Calculated properties

[RPBE//r²SCAN+rVV10] Si(110) surface with its remaining dangling bonds terminated by H, reaction F* + H* → HF(g) (recombinative desorption) at two bonded surface atoms (Si-F and Si-H), slab model with a 1.25 nm² lateral cell (remark: not checked against measurements): reaction energy (to the separated products) = 2.72 eV, reaction energy (to the adsorbed products, before desorption) = 2.72 eV, desorption energy of the gaseous product = 0.01 eV
[PBEsol on r²SCAN+rVV10 geometries] freestanding HfO₂ membrane with (011) faces and 8 cation layers, derived from the polar oIII polymorph (Pca2_1), polar along c, each face carrying 1 NH in place of 1 O per 37 Å² (remark: not checked against measurements; includes the effect of the field from its faces' net charge; it may have no barrier to the lower form; rough, as the bare film leaves this phase; only metastable): energy change from the bare film (per O replaced by NH, taking up NH3 and giving off H2O, negative if favorable) = 1.840 eV
[r2SCAN meta-GGA] hydrogen interstitial (H_i) in a-In-Ga-Zn-O with In:Ga:Zn = 2:1:2, q = -1, d(H–Zn) = 1.67 Å, d(H–In) = 1.96 Å, d_min(H···O) = 2.51 Å (remark: a learned potential made the glass; this method's wavenumbers just missed their lab check): highest harmonic wavenumber of H = 1515 cm-1, Bader charge of H = -0.47 e
[ωB97X-D3(BJ)] activated complex in the gas-phase addition reaction between MoO₂Br₂ and HCHO that gives Mo(HCOO)(OH)Br₂, step 2 of the 2-step singlet mechanism: H-C distance (bond that the reaction breaks) = 1.47 Å, H-C Mayer bond order (bond that the reaction breaks) = 0.48, H-O distance (bond that the reaction forms) = 1.32 Å, H-O Mayer bond order (bond that the reaction forms) = 0.44, C-O distance (bond that the reaction forms) = 1.33 Å, C-O Mayer bond order (bond that the reaction forms) = 1.04
[ωB97M-V//PBE0-D3(BJ)] the gas-phase reaction CO2 → CO + O (remark: not checked against measurements): reaction enthalpy at 298 K = 531.0 kJ/mol
[harmonic transition-state theory on optB88-vdW//rev-vdW-DF2] Langmuir–Hinshelwood step SiCH₃* + H* → CH₄* + Si* on Si-terminated NiSi₂(111) (remark: the same calculation in rev-vdW-DF2 missed its lab check on barriers): log10 of the forward rate constant in s⁻¹ (200 °C, per site at unit coverages) = -6.2, log10 of the forward rate constant in s⁻¹ (300 °C, per site at unit coverages) = -2.7, log10 of the forward rate constant in s⁻¹ (400 °C, per site at unit coverages) = -0.3, log10 of the backward rate constant in s⁻¹ (300 °C, per site at unit coverages) = -5.8
[one-shot HSE06 on r²SCAN+rVV10 orbitals and geometries] freestanding ZrO₂ membrane with (010) faces and 12 cation layers, derived from the polar oIII polymorph (Pca2_1), polar c axis, bare surfaces (remark: not checked against measurements; the k-mesh can miss a band edge): electron affinity (from the bulk band edge, mean of both faces) = 2.68 eV
[scalar-relativistic r²SCAN] pair of neutral Br and Bi atoms in vacuum, lowest electronic state found, relative to the separated-atom limit (remark: not checked against measurements): interaction energy (0.8 Å apart) = 672.2 eV, interaction energy (0.9 Å apart) = 416.3 eV, interaction energy (1 Å apart) = 263.4 eV